Simulation summary

- CH3NHCCH2 on the (111) surface of rhodium: rev-vdW-DF2 shortest bond from adsorbate C to surface Rh 2.02 Å, shortest bond from adsorbate N to surface Rh 2.14 Å, C-C bond length within the adsorbate 1.42 Å, longest C-N bond length within the adsorbate 1.48 Å